Calculated properties

## surface-hydroxylated bixbyite-structured Y2O3(111) bearing 3.1 bridge-bonded OH per nm², O atom (in C2F3O2; bonded to C, and to Y of the surface) of the adsorbed product of the step OH* + CF3COOH → O2CCF3* + H2O, 0.52 nm⁻² coverage
r2SCAN+rVV10 results
remark: the product may have lower forms
d_O-C: 1.24 angstrom
adsorbate–surface O–Y bond length: 2.40 angstrom
height above the topmost non-hydrogen atom of the adsorbate-free surface: 0.9 angstrom

## clean m-HfO2(001), O atom (bonded to C and Si, and to Hf of the surface) of intact adsorbed Si(OEt)4, 0.95 nm⁻² coverage
r2SCAN+rVV10 results
remark: the surface is metastable, as it has a lower form; partly dissociated, with a bond stretched by over 18%; at best metastable, as a reacted form is lower
d_O-C: 1.45 angstrom
d_O-Si: 1.82 angstrom
adsorbate–surface O–Hf bond length: 2.15 angstrom
height above the topmost non-hydrogen atom of the adsorbate-free surface: 1.2 angstrom

## bare (111)-oriented aluminum surface, O atom (bonded to C; one of 2 alike) of intact adsorbed CoCp(CO)2, 0.91 nm⁻² coverage
r2SCAN+rVV10 results
remark: partly dissociated, with a bond stretched by over 18%
d_O-C: 1.16 angstrom
height above the topmost non-hydrogen atom of the adsorbate-free surface: 3.1 angstrom